Calculated properties

At the ωB97X-D3(BJ) level, the gas-phase ligand-exchange TS for WO2Cl2 + Ga(CH3)3 → WO2(CH3)Cl + Ga(CH3)2Cl (on the singlet potential energy surface) shows a d(Ga–Cl) of the forming bond of 3.78 angstrom and a Mayer bond order of the forming Ga-Cl bond of 0.00.